CsSi8H [P21/m]
functional: HSE06
Δn at 193 nm (HSE06 bands): 0.209
HSE06 refractive index at 193 nm: 1.29

MoO3 [Pmc21]
functional: HSE06
Δn at 193 nm (HSE06 bands): 0.620
HSE06 refractive index at 193 nm: 1.75